* CrMn4LiO6 in C2, no. 5: r2SCAN+U mean atomic volume 10.2 A^3/atom